Computed values

| crystal | symmetry | case | method | remark | result |
|---|---|---|---|---|---|
| Sn2S3Te | P21/m | - | PBE+D3(BJ) | - | calculated band gap 0.0 eV |
| ZrGeSi2N4O2 | P1 | - | LDA | doubtful: it includes the strain energy of another functional's geometry | formation enthalpy -1.7 eV per atom |
| PbSi4C5 | R3m | neutral Si vacancy (site 2 of 4), 30-atom cell, from the pure elements | PET-OMat-S+D3(BJ) (machine-learned potential) | - | defect formation enthalpy ΔH_f 7.0 eV |
| Cd2SeSO8 | Pm | - | PBE | - | energy of mixing ΔE_mix (reference states: CdSO4 and CdSeO4, both in space group Pmn21) 2.152 meV atom⁻¹ |
| PbFCl-type SmOCl | - | - | r2SCAN | doubtful | electronic density of states near the Fermi level (within about 0.4 eV) 0.845 states/eV per atom; spin polarisation in the vicinity of the Fermi level 100 % |
| In4Se3S | Pm | - | r²SCAN+rVV10 | - | directionally averaged hole effective mass (harmonic mean) 0.243 m_e |
| C | - | Ge_C defect in a sheet, 1 out of 32 | PBE+D3(BJ) | - | E_vac − E_CBM 4.2 eV |
| HfPtBi | I4mm | Hf_Bi^{0} defect, calculated in a cell of 27 atoms | PBE | - | electronic density of states near the Fermi level (within about 0.4 eV) 0.554 states/eV per atom |
| ReO3-type WO3 | - | N_O defect, 1 out of 24 | PBE | - | total magnetic moment per cell 1.034 μ_B; highest spin moment of any atom 0.265 μ_B |
| HfZr2N3 | C2/m | (100) slab, 6.9 Å thin film | PBEsol | doubtful: it includes the strain energy of another functional's geometry | surface energy per unit area 1.8 J/m^2 |
| GaS | - | Zn_Ga defect in a sheet, 1 out of 18 | PBEsol | - | calculated maximum bandgap in the neighbourhood of the Fermi energy 1.836 eV; calculated highest occupied to lowest unoccupied eigenvalue gap 0.141 eV |
| ZnSiN2 | R3m | (11-20) slab, 9.2 Å thin film | vdW-DF-cx | doubtful: it includes the strain energy of another functional's geometry | surface energy per unit area 1.5 J/m^2 |
| Ge4SSeTe2 | Pm | 2D sheet, layer count 2 | rev-vdW-DF2 | - | cleavage energy E_cl 0.5 J/m^2 |
| CdZn5Te6 | P1 | V_Te^{0} defect (site 1 of 6), 24-atom supercell, elemental reference states | PET-MAD-S 1.6+D3(BJ) (machine-learned potential) | - | defect formation enthalpy ΔH_f 3.6 eV |
| Ta6NbSbN8O8 | P1 | - | SevenNet-l3i5+D3(BJ) (machine-learned potential) | - | v_t (polycrystal) 2.820 km s⁻¹; θ_D from the mean sound velocity 395.5 K |
| GeSiO4 | Pmmm | V_Si^{0} defect (site 1 of 2), calculated in a cell of 36 atoms | PBEsol | doubtful: the moment doesn't fit the electron count, so bands are partly filled on this k-mesh | total magnetic moment per cell 3.82 μ_B; highest spin moment of any atom 0.415 μ_B |
| SiGe7 | P-43m | neutral Si vacancy, 32-atom cell | PBEsol | - | calculated highest occupied to lowest unoccupied eigenvalue gap 0.000 eV |
| C54 TiSi2 | Fddd | (001) slab, 8.6 Å thin film | WC | - | electronic density of states near the Fermi level (within about 0.2 eV) 0.769 states/eV per atom |
| InGa2ScO6 | Cm | - | PBEsol | - | lattice parameter a 12.14 Å; cell parameter along the b axis 3.135 Å; cell parameter along the c axis 6.344 Å; ρ 5.655 g/cm^3; mean nearest-neighbour distance 1.938 Å; average distance between Sc and its 6 nearest neighbours 2.127 Å |
| 1T-PtSSe | - | 2D sheet, layer count 1 | LDA | doubtful | E_vac − E_CBM 5.0 eV |
| AuCuSn2 | P-3m1 | - | PET-OMat-S (machine-learned potential) | - | G_H 27.85 GPa; Young's modulus (Voigt–Reuss–Hill average) 74.23 GPa; elastic stiffness constant C11 99.89 GPa; elastic stiffness constant C12 56.63 GPa; elastic stiffness constant C13 54.62 GPa; elastic stiffness constant C33 139.6 GPa |
| Ge2SbInS5 | P3m1 | sheet, 2 layers | HSE06@PBE | - | calculated band gap 0.8 eV |
| Pt3Se4Te2 | P3m1 | 2D sheet, layer count 2 | PBE+rVV10L | doubtful | work function 4.8 eV |
| In2GaN3 | P3m1 | Cd substituting for In (site 4 of 4), 1 in 12 | PBE | - | calculated highest occupied to lowest unoccupied eigenvalue gap 0.000 eV |
| Pt2Si3 | P63/mmc | - | PBE | doubtful: it includes the strain energy of another functional's geometry | formation enthalpy -0.5 eV per atom |
| K2BiAsSnS6 | P3 | - | LDA | - | directionally averaged hole effective mass (harmonic mean) 0.808 m_e; G_H 15.82 GPa; Young's modulus (Voigt–Reuss–Hill average) 41.34 GPa; frequency of the highest optical mode at Γ in the computed cell 332.9 cm^-1; energy of mixing ΔE_mix (reference states: K2As2SnS6 and K2Bi2SnS6, both in space group P-3) 18.52 meV atom⁻¹; Hill-averaged Poisson ratio 0.306 |
| Ni2InSb | Pmn21 | (010) slab, 6.1 Å thin film | vdW-DF | - | electronic density of states near the Fermi level (within about 0.2 eV) 0.942 states/eV per atom |
| NaZnP | P4/nmm | (100) slab, 6.0 Å thin film | PBE+D3 | - | IP 3.6 eV |
| CuPt-ordered GaAlAs2 | R3m | Se_As defect (next to 1 Al and 3 Ga), 1 out of 14 | PBE | - | calculated maximum bandgap in the neighbourhood of the Fermi energy 0.575 eV; calculated highest occupied to lowest unoccupied eigenvalue gap 0.000 eV |
| HfZr3CN3 | Pmmm | W_Hf defect, 1 out of 4 | PBEsol | - | energy of substitution 3.8 eV |
| MgCd3O4 | Pm-3m | - | HSE06 | doubtful: the step to a band edge, which was taken from another method's bands, may not hold here | calculated band gap 1.2 eV |
| KAlMo2O8 | P-3m1 | (10-10) surface, 9.7 Å film | HSE06@PBE | - | calculated band gap 2.1 eV |